At the r2SCAN level, an O atom (bonded to 1 Ga and 2 Zn; 3.75 Å from the defect) at an O vacancy (charge 0; the missing O was bonded to 1 Ga and 2 Zn; nearest metals Zn at 1.4 Å, Ga at 1.5 Å, Zn at 2.2 Å, Ga at 3.2 Å and Ga at 3.5 Å) in amorphous oxide of Ga and Zn in the atomic ratio 1:2 (remark: not checked against measurements; a learned potential made the glass; with the core hole its sign may differ) shows an initial-state O 1s core-level binding energy shift relative to the O average in the defect-free film of -0.53 eV and an initial-state ΔBE(O 1s) vs. the same atom without the defect of -0.08 eV.